DFT results

Task: estimate the r²SCAN+rVV10 result for the Rh(111)/Pca2_1-Hf₀.₅Zr₀.₅O₂(111)/Rh(111) junction in short circuit (6 cation planes thick, ordered alloy, fcc Rh strained to fit the film, abrupt single-domain model, polarization counted from cubic fluorite, with 1/2 O removed for each outermost cation at its top interface, polarized toward the top interface, at the interface that the polarization points away from) (remark: not checked against measurements).
Answer: interplanar distance from the film's interfacial cation layer to the nearest electrode plane 2.86 Å, electrode rumpling (first atomic layer) 0.13 Å, QTAIM charge per unit area on the closer half of the electrode 0.87 e/nm², mean Bader charge on the outermost oxygen atoms of the film -1.23 e and maximum height of the film's O atoms above its outermost cation plane 0.97 Å

Task: estimate the DFT (r2SCAN) result for an O atom (bonded to 3 Ga; 2.81 Å from the defect) at an O vacancy (charge +2; the missing O was bonded to 3 Ga; nearest metals Ga at 2.4 Å, Ga at 2.7 Å, Ga at 2.8 Å, Ga at 3.0 Å and Ga at 3.0 Å) in amorphous-phase Ga₂O₃ (remark: such values missed their lab check; a learned potential made the glass).
Answer: ¹⁷O NMR quadrupolar coupling parameter C_Q 5.16 MHz and η (EFG) 0.46

Task: estimate the PBEsol on HSE06 geometries result for Ni on Sn's site in rutile SnO2 (space group P42/mnm) (charge +1, spin 1/2, about C2v symmetry, nucleus: Sn with 6 O at 2.05 to 2.09 Å, 3.63 Å from the atom with the most spin, mean of 2 alike).
Answer: integrated spin magnetization in the atom's Voronoi volume -0.001 electrons

Q: What does r²SCAN + transition-state theory give for H interstitial in amorphous In-Zn-O (In:Zn = 2:1) (168-atom sample no. 5) (remark: a learned potential made the glass; the activation energy is too high, to judge by measurements)?
A: The base-10 logarithm of the defect diffusivity in cm²/s at 100 °C in the +1 charge state is -18.2, the base-10 logarithm of the defect diffusivity in cm²/s at 200 °C in the +1 charge state is -14.5, the base-10 logarithm of the defect diffusivity in cm²/s at 300 °C in the +1 charge state is -12.2 and the base-10 logarithm of the defect diffusivity in cm²/s at 400 °C in the +1 charge state is -10.5.

Q: What does rev-vdW-DF2 give for loss of the ethylcyclopentadienyl ligand from adsorbed Al(CH₃CH(CH₂)CH₃)2(EtCp), giving Al(CH₃CH(CH₂)CH₃)2* and EtCp*, on Al-terminated Ni₂Al₃(101̄1)?
A: The Al-C separation at the saddle point for the dissociating bond is 2.64 Å, the magnitude of the imaginary frequency at the transition state in the rigid-slab approximation is 57 cm⁻¹, the net adsorbate charge at the transition state from Bader analysis is -1.81 e and the E_ZPE(TS) − E_ZPE(IS) is 0.02 eV.

Task: estimate the RPBE on r²SCAN geometries result for the recoil ejection of N from the surface of freestanding 1L h-BN (kick along the outward normal to the N atom, which has 3 N-B bonds to the surface and is outermost, 4.06 nm² cell at 0 K) (remark: not checked against measurements).
Answer: neutral N removal energy at frozen geometry 12.57 eV

Task: estimate the rev-vdW-DF2 result for the reaction Ir(C2H4)2(Cp)* → Ir(cyclo[CCHCHCHCH])(C2H4)2* + H* on Ir(111) (remark: this method missed its lab check; the barrier may be too low, as DFT didn't follow the whole path; no saddle, as the path falls straight to the products).
Answer: Ea along the proposed path (from the adsorbed reactant) 0.16 eV

Q: What does hybrid DFT (HSE06) give for a vanadium atom occupying a Si lattice site in sinoite (Si₂N₂O) (charge 0, spin 1/2, about C1 symmetry, nucleus: V with 1 O at 1.75 Å and 3 N at 1.84 to 1.85 Å, part of the defect and with the most spin)?
A: The integrated spin magnetization in the atom's Voronoi volume is 0.960 electrons, the s contribution to the site's PAW-sphere spin magnetisation is 0.007 electrons, the spin-up minus spin-down p occupation in the atom's PAW sphere is 0.007 electrons and the d-projected spin magnetization within the atom's PAW sphere is 0.946 electrons.